With WC, we obtain for calcium telluride (CaTe) (space group P63/mmc, No. 194) (under a pressure of 1.5 GPa, initially wurtzite-type) (remark: doubtful: it includes the strain energy of another functional's geometry) a relative enthalpy ΔH (vs. NiAs-type) of 202.6 meV atom⁻¹.